## tetragonal VWMoMn (space group P42/mmc), -1% uniaxial strain along [001]
MACE-MPA-0 (machine-learned potential) results
energy relative to the unstrained structure: 1.554 meV/atom
uniaxial normal stress (compression negative): -3.469 GPa

## orthorhombic Ge2N2O (space group Cmc21), -0.75% uniaxial strain along [100]
PBEsol results
energy relative to the unstrained structure: 0.460 meV/atom
uniaxial normal stress (compression negative): -1.092 GPa

## Cr8Co (space group I4/mmm), +1.2% uniaxial strain along [100]
r2SCAN results
remark: doubtful
energy relative to the unstrained structure: 1.645 meV/atom
uniaxial normal stress (compression negative): 3.804 GPa

## hexagonal Hf2N2Se (space group P63/mmc), -1.6% biaxial strain in the (0001) plane
PET-OMat-S (machine-learned potential) results
energy relative to the unstrained structure: 8.317 meV/atom
average in-plane normal stress (+ tensile, − compressive): -5.691 GPa

## M-type LuTaO4 (space group C2/c), -1% biaxial strain in the (100) plane
PET-OMat-S (machine-learned potential) results
energy relative to the unstrained structure: 2.462 meV/atom
average in-plane normal stress (+ tensile, − compressive): -3.398 GPa

## Hg5SSeTe3 (space group R3m), -0.8% biaxial strain in the (0001) plane
r2SCAN results
energy relative to the unstrained structure: 1.001 meV/atom
average in-plane normal stress (+ tensile, − compressive): -0.597 GPa

## tetragonal RhNi2Cu2Al5 (space group P4mm), +1% biaxial strain in the (001) plane
r2SCAN results
remark: doubtful
energy relative to the unstrained structure: 1.309 meV/atom

## rhombohedral Zn2LaBiO6 (space group R-3), +5.4% shear strain between [11-20] and [1-100]
PBEsol results
energy relative to the unstrained structure: 7.286 meV/atom
shear stress τ: 3.039 GPa

## monoclinic Co6SiGe3 (space group Cm), -1.2% uniaxial strain along [001]
PET-OMAD-S (machine-learned potential) results
energy relative to the unstrained structure: 1.328 meV/atom
uniaxial normal stress (compression negative): -2.973 GPa

## Ga4AlInN6 (space group Cmmm), +0.8% uniaxial strain along [001]
r2SCAN results
energy relative to the unstrained structure: 0.460 meV/atom
uniaxial normal stress (compression negative): 1.861 GPa

## tetragonal Hf3Ga2 (space group P4/mbm), +3% biaxial strain in the (001) plane
HISS results
remark: doubtful
energy relative to the unstrained structure: 3.484 meV/atom

## ferroelectric orthorhombic hafnium dioxide, -2.25% uniaxial strain along [001], other dimensions held
PET-OMat-S+D3(BJ) (machine-learned potential) results
energy relative to the unstrained structure: 6.840 meV/atom
uniaxial normal stress (compression negative): -8.793 GPa

## hexagonal soda ash, -1.5% biaxial strain in the (0001) plane, other dimensions held
LDA results
energy relative to the unstrained structure: 3.161 meV/atom
average in-plane normal stress (+ tensile, − compressive): -3.075 GPa

## trigonal Sr3TiAl2O9 (space group P-3m1), +3% uniaxial strain along [0001], other dimensions held
CHGNet 0.3.0 (machine-learned potential) results
energy relative to the unstrained structure: 8.394 meV/atom
uniaxial normal stress (compression negative): 7.564 GPa

## monoclinic C16H10ZnN4S4 (space group C2), +2% biaxial strain in the (010) plane, other dimensions held
MACE-MPA-0+D3(BJ) (machine-learned potential) results
energy relative to the unstrained structure: 1.163 meV/atom
average in-plane normal stress (+ tensile, − compressive): 0.667 GPa

## tetragonal SrSb4O6Br2 (space group I4/mmm), -1.5% biaxial strain in the (001) plane
SevenNet-l3i5+D3(BJ) (machine-learned potential) results
energy relative to the unstrained structure: 3.922 meV/atom
average in-plane normal stress (+ tensile, − compressive): -2.420 GPa